DFT results

With PBEsol, we obtain for the (100) surface of LaNi2Ge2 [I4/mmm] (8.3 Å film) a surface energy of 1.41 J/m2.